DFT results

crystal; case; functional; remark; result
free-standing (110) slab of tetragonal (P42/nmc) HfO2 with 6 cation layers; indices based on a 3.6 × 3.6 × 5.2 Å unit cell, F substituted for 2 O per 26 Å² on each face, 2 F per O removed; HSE06 on r2SCAN+rVV10 geometries; not checked against measurements; energy of the crystal that it was cut from relative to the bulk monoclinic (P21/c) phase 154.7 meV per cation
unsupported (101) nanosheet comprising 8 cationic layers of orthorhombic Pca21-ZrO2; polar along c, each face carrying 2 H2O per 37 Å² surface cell; one-shot HSE06 on r2SCAN+rVV10 orbitals and geometries; not checked against measurements; energy of the crystal that it was cut from relative to the bulk monoclinic (P21/c) phase 62.4 meV per cation
unsupported (011) nanosheet comprising 8 cationic layers of orthorhombic Pca21-Hf0.5Zr0.5O2; polar axis c, Hf and Zr in alternate planes, with 1 × (3 O replaced by 2 N) on each face per 37 Å² cell; HSE06 on r2SCAN+rVV10 geometries; not checked against measurements; "energy of the crystal that it was cut from relative to the bulk monoclinic (P21/c) phase 66.5 meV per cation; vacuum level at the polarization's positive face minus that at its negative face -0.64 eV"